First-principles data

Formula & Space group & Theory & Result \\
\hline
Cu2Au4Ge & Cmmm & DFT-r2SCAN & quadrupole coupling size (Ge) 21.9 MHz; highest NQR line (Ge) 3.60 MHz \\
FeSn4 & #123 & DFT-r2SCAN & bulk modulus 60 GPa \\
BaFe2(PO4)2 & #1 & r²SCAN+U & energy above hull 0.0 meV/atom; density 4.51 g/cm³ \\
CsLiCeCl5 & #15 & r²SCAN+U & band centre from the valence band top (filled shells, Cl 3p) -2.81 eV \\